Computed values

DFT (PBEsol) gives Mo₆NiS₈ [R3̄, #148] (at 12 GPa) an a of 8.825 Å, a length of lattice vector c of 10.23 Å, a mass density of 6.431 g/cm^3, a mean nearest-neighbour distance of 2.314 Å, a shortest S–X distance (X in the first shell) of 2.132 Å and a maximum first-shell S–neighbour separation r_max of 2.480 Å.

DFT (PBEsol) gives In₃Ga₃P₄Sb₂ [Cm, #8] a mass density of 5.021 g/cm^3, a mean nearest-neighbour distance of 2.453 Å, an a of 15.36 Å, a unit cell dimension b of 4.160 Å, a length of lattice vector c of 9.919 Å and a ∠(a, c) of the conventional cell of 106.0 deg.

DFT (PBEsol) gives an ultrathin sheet of SnPt₂TeS₂Se₃ (remark: doubtful) an ionization potential of 5.7 eV.

DFT (PBE) predicts that an ultrathin sheet of GaSbBr₆ (biaxial strain ε_∥ = +3%) has an E(ε) − E(0) of 6.513 meV/atom and a mean in-plane stress (σ_xx + σ_yy)/2 (negative in compression) of 0.686 N/m.

DFT (LDA) predicts that LiPd₂FeO₄ [C2/m, #12] has an average DOS within approximately ±0.2 eV of the Fermi level of 0.503 states/eV per atom, a spin polarization near the Fermi level of -22.53 % and a maximum site-projected spin moment of 1.783 μB.

hybrid DFT (HSE06) gives an ultrathin sheet of indium monoselenide (InSe) (uniaxial ε = +4% along the shortest lattice translation) a calculated electronic band gap of 2.1 eV.

DFT (PBEsol) gives Mn3Co3Pt2 [P4mm] (+1% biaxial strain in the (001) plane) (remark: not the ground state) a net magnetic moment μ of 2.1 μ_B/atom.

rVV10 gives WRe3Se2Te6 [P3m1] an average DOS within approximately ±0.4 eV of the Fermi level of 0.628 states/eV per atom, a spin polarization near the Fermi level of 19.19 % and a maximum site-projected spin moment of 0.629 μB.

DFT (PBEsol) gives tin nitride (Sn₃N₄) [P31c, #159] (remark: without LO-TO splitting) a highest phonon wavenumber at q = 0 (without LO–TO splitting) of 753 cm⁻¹.

DFT (LDA) predicts that Ag₃In [Cmmm, #65] has an average DOS within approximately ±0.2 eV of the Fermi level of 0.270 states/eV per atom.

DFT (PBE) gives YScB₂O₆ [R3̄, #148] (+3% (0001) biaxial strain) a strain perpendicular to the (0001) plane of -3.307 %.

WC predicts that FePtPdNi [Pmmm, #47] has an average DOS within approximately ±0.2 eV of the Fermi level of 0.795 states/eV per atom, an average band velocity magnitude at E_F of 3.123 10⁵ m/s, a spin polarization near the Fermi level of -55.79 % and a maximum site-projected spin moment of 3.181 μB.